Simulation summary

amorphous In-Ga-Zn oxide (In:Ga:Zn = 1:3:2), H atom (neighbours Ga at 1.68 Å (which has 3 O), Ga at 1.74 Å (3 O); nearest O at 2.66 and 2.72 Å) at an O vacancy holding one H (charge 0; as H on metal; the missing O was bonded to 3 Ga; nearest metals Ga at 1.9 Å, Ga at 1.9 Å, Ga at 2.0 Å, Ga at 3.3 Å and Ga at 3.3 Å) / HSE06 on r2SCAN geometries (remark: a learned potential made the glass; it may ionize in a larger cell; this form is never the stable one in HSE06) / Ns↑ − Ns↓ in the atom's PAW sphere: 0.006 electrons
W_Ta defect 1.2 Å beneath the Si-terminated (10-12) surface of TaSi2 / rev-vdW-DF2 / h_W above the clean-surface top atomic plane: -1.33 Å / off-center displacement of W: 0.12 Å / shortest W–Si distance: 2.51 Å / AIM atomic charge q_W: 0.14 e / largest atomic displacement in the host lattice: 0.09 Å
the reaction Co(EtCp)2(g) → Co(s) + 5/3 cyclo[C(CHCH3)CHCHCHCH](g) + 7/6 C2H4(g) / rev-vdW-DF2 (remark: this method missed its lab check, putting depositions too far uphill) / electronic reaction energy ΔEr: 2.01 eV / ΔG_rxn (200 °C, each gas at 1 bar): 0.34 eV / ΔG_rxn (300 °C, each gas at 1 bar): 0.02 eV / ΔG_rxn (400 °C, each gas at 1 bar): -0.29 eV
the gas-phase dissociation RhCp(CO)(SMe2) → RhCp(CO) + Me2S / r2SCAN-D4//ωB97X-D3(BJ) (remark: not checked against measurements; a ground state's spin is unsure) / energy required to break the bond at T = 0 K: 1.91 eV